## otherwise H-passivated Si(001)-2×1 surface, reaction SiH2CH3* → SiH* + CH4(g) (elimination from an adsorbed fragment; the group's CH3 leaves with one of its own H atoms) at the two atoms of one dimer (Si-SiH2CH3 and Si-H), 2.36 nm² simulation cell
ωB97M-V//r²SCAN+rVV10 with a CCSD(T) cluster correction results
remark: not checked against measurements
activation barrier: 2.89 eV
reverse barrier (from the adsorbed products): 1.15 eV

## low-cristobalite SiO2(101) with 4.9 F per nm², ligand transfer F* + SiCl2(CH3)2 → Cl* + SiFCl(CH3)2, which hands Cl to a top Si atom (originally bonded to 3 O and 1 F), in-plane supercell area: 1.63 nm2
r²SCAN+rVV10 results
remark: this method missed its lab check on barriers
activation barrier (from the adsorbed state): 1.92 eV
transition-state energy (relative to the separated reactants): 1.51 eV
reverse barrier (from the adsorbed products): 1.77 eV
overall barrier (largest rise from any state to a later one, desorption included): 1.92 eV